HgMgSnSe$_{2}$S$_{2}$ (C2) by PBE → calculated direct band gap 1.296 eV